ScHf3N4 [Pm-3m]
functional: r²SCAN
bulk modulus: 268 GPa